- ThRhGe (P6̄m2, #187): r2SCAN density 10.72 g/cm³, cohesive energy 6.05 eV/atom, states at Fermi level 0.716 per eV per atom